According to DFT-r2SCAN, a self-trapped hole in CdZnS2 in P-4m2 (remark: no self-trapped carrier was found) has a self-trapping energy of 0.00 eV.

At the DFT-r2SCAN level, a small electron polaron in yavapaiite-type BaGe(PO4)2 shows a self-trapping energy of 1.20 eV, a level position below the CBM of 3.15 eV, a lattice distortion energy of 1.95 eV and a hopping energy barrier E_hop of 0.68 eV.

At the r²SCAN+rVV10 level, a small electron polaron in Ba2OSe in Pmn21, No. 31 (remark: no self-trapped carrier was found) shows a self-trapping energy of 0.00 eV.

According to DFT-r2SCAN, a self-trapped hole polaron in ZnAlPSe in R3m, No. 160 (remark: no self-trapped carrier was found) has a self-trapping energy of 0.00 eV.

At the DFT-r2SCAN level, a self-trapped electron in BaCaGa4O8 in Imm2 (remark: no self-trapped carrier was found) shows a self-trapping energy of 0.00 eV.

At the DFT-r2SCAN level, a self-trapped electron in Sr2ZnO3 in Pnma (remark: no self-trapped carrier was found) shows a self-trapping energy of 0.00 eV.

According to DFT-r2SCAN, a self-trapped hole polaron in cubic zirconium tungstate in P213, No. 198 has a self-trapping energy of 1.04 eV, a level energy relative to the VBM (E − E_VBM) of 2.64 eV and a lattice distortion energy of 1.60 eV.

According to r²SCAN+rVV10, a small electron polaron in Cu2InAlTe4 in I-42m, No. 121 (remark: no self-trapped carrier was found) has a self-trapping energy of 0.00 eV.

According to DFT-r2SCAN, a self-trapped hole polaron in ABW-type RbAlSiO4 has a self-trapping energy of 1.07 eV, a level energy relative to the VBM (E − E_VBM) of 3.05 eV, a lattice distortion energy of 1.98 eV and a hopping energy barrier E_hop of 0.07 eV.

According to r²SCAN+rVV10, a small electron polaron in stannite Cu2ZnSiTe4 (remark: no self-trapped carrier was found) has a self-trapping energy of 0.00 eV.

According to DFT-r2SCAN, a self-trapped hole in LiBeN2H5F4 in Pna21 has a self-trapping energy of 2.02 eV, a level energy relative to the VBM (E − E_VBM) of 4.92 eV, a lattice distortion energy of 2.90 eV and a hopping energy barrier E_hop of 0.89 eV.

At the DFT-r2SCAN level, a self-trapped hole polaron in stannite copper zinc germanium selenide (remark: no self-trapped carrier was found) shows a self-trapping energy of 0.00 eV.